DFT results

HSE06 (relaxed in HSE06) predicts that interstitial H in amorphous In-Sn oxide (In:Sn = 5:1) (155-atom sample no. 2) (remark: a learned potential made the glass; the activation energy is too high, to judge by measurements on In-Ga-Zn oxides) has a long-range Em from the lowest-energy site in the +1 charge state of 1.43 eV.